Calculated properties

the reaction SiH(CH3)3* → SiH(CH3)2* + CH3* on Ir(111) precovered with 2.5 Me-amd per nm², 1.61 nm² cell, Me-amd: N,N'-dimethylacetamidinate / rev-vdW-DF2 / r(C···Si) of the scissile bond in the transition structure: 2.48 Å / modulus of the imaginary harmonic frequency of the transition structure on a rigid slab: 142 cm⁻¹ / net Bader charge of the adsorbate at the transition state: 0.17 e / zero-point energy contribution to the forward activation barrier: -0.06 eV